Task: estimate the r2SCAN meta-GGA result for the (Cl_S–V_Mo) defect complex in 2H-molybdenum disulphide (P63/mmc) (2H polytype, at the measured lattice, charge -3, atom: S with 2 Mo at 2.35 to 2.36 Å, 2.5 Å from the defect).
Answer: Bader charge of S (ground state) -0.61 e and change in the Bader charge of S (from the perfect crystal) 0.01 e